DFT results

V2Pd4Au3 (space group C2/m) / r²SCAN / shortest Pd–Pd distance 2.73 Å / shortest V–Pd distance 2.73 Å / shortest Pd–Au distance 2.78 Å
Ce2HfTaN5 (space group Cmc2_1) / r²SCAN / shortest Ta–N distance 1.93 Å / shortest Hf–N distance 2.13 Å / shortest Ce–N distance 2.31 Å
NaPb2PuO6 (space group R3) / r²SCAN / shortest Pu–O distance 2.00 Å / shortest Na–O distance 2.32 Å / shortest Pb–O distance 2.52 Å
Ta4CoRh (space group P4/mcc) / r²SCAN / shortest Co–Co distance 2.53 Å / shortest Rh–Rh distance 2.53 Å / shortest Ta–Co distance 2.59 Å